Ba5O4(OH)2 in P-3m1
functional: r2SCAN+rVV10
volume: 18.9 Å³ per atom

orthorhombic SrAu₃Al₂ in No. 63
functional: DFT-r2SCAN
resistivity times mean free path along worst axis: 23.9 ×10⁻¹⁶ Ω m²